Simulation summary

Within r²SCAN, the Va_Ni⁰ defect (site 2 of 5) in VNi₁₄Ge [P4/mmm, no. 123] (periodic cell with 32 atoms) (remark: doubtful) is found to have a near-Fermi-level density of states (DOS, window half-width ≈ 0.4 eV) of 0.957 states/eV per atom, a near-E_F spin polarization of -60.29 %, a net μ_spin per cell of 12.22 Bohr magnetons and a max. atomic spin moment m_s of 0.915 Bohr magnetons. InGaS₃ [Cc, no. 9] was studied in r²SCAN, where its median optical transition energy E_med equals 6.230 eV. Within LDA, TaTi₉Rh₆ [Cm, no. 8] (dopants far apart) is found to have a near-Fermi-level density of states (DOS, window half-width ≈ 0.4 eV) of 0.894 states/eV per atom. Within r²SCAN, the (100) surface of Sc6CN2 [C2/m] (20.6 Å film) is found to have a specific surface energy of 1.29 J m⁻². The (100) surface of Cd₃SnSe₄ [I4̄2m, no. 121] (15.6 Å slab) was studied in r2SCAN+D3(BJ), where its CBM depth below vacuum equals 5.01 eV. Sc₃Ni₂Ga [P4/mmm, no. 123] was studied in LDA, where its near-Fermi-level density of states (DOS, window half-width ≈ 0.2 eV) equals 0.677 states/eV per atom. Within r2SCAN+SOC, a neutral C vacancy (next to 6 Ti) in Ta2Ti3C5 [R-3m] (40-atom cell, from the pure elements) (remark: doubtful: it includes the strain energy of another functional's geometry) is found to have an energy of formation of 1.10 eV. Within LDA, the (100) surface of Ni₃Sn [I4/mmm, no. 139] (7.5 Å slab) is found to have an E_vac − E_F of 4.84 eV. The (100) surface of Pd₅Ag₄ [I4/mmm, no. 139] (4.2 Å slab) was studied in HSE06 (remark: doubtful: it includes the strain energy of another functional's geometry), where its specific surface energy equals 1.37 J m⁻². The (110) surface of ScRu2Bi [Fm-3m] (6.8 Å film) was studied in mBEEF, where its near-Fermi-level density of states (DOS, window half-width ≈ 0.2 eV) equals 0.808 states/eV per atom. Within rMS-RPBEl, the Ge_Si⁰ defect in Sr₂AgGeSi₂ [Fmmm, no. 69] (24-atom cell, chemical potentials of the pure elements) (remark: doubtful: it includes the strain energy of another functional's geometry) is found to have an energy of formation of -0.18 eV. Zr2Ge [P-62m] was studied in optB86b-vdW, where its calculated energy gap equals 0.00 eV.